Calculated properties

a mean-field microkinetic model on optB88-vdW//rev-vdW-DF2 (worse than guessing on published processes) predicts that thermal atomic layer deposition of CoSi$_{2}$ from CoH(PF$_{3}$)$_{4}$ followed by Si$_{2}$H$_{6}$ on the Si-terminated CoSi$_{2}$(111) surface (doses: 10 Pa for 2 s then 100 Pa for 10 s, with 5 s purges) (remark: this model missed its lab check; growth from the precursor alone may be false; no growth of CoSi2; that may be false, as this functional puts deposition too far uphill) has a net Co deposition per ALD cycle at 100 °C of 0.00 atoms/nm², a net Si deposition per ALD cycle at 100 °C of 0.00 atoms/nm², a net Co deposition per ALD cycle at 200 °C of 0.00 atoms/nm² and a net Si deposition per ALD cycle at 200 °C of 0.00 atoms/nm².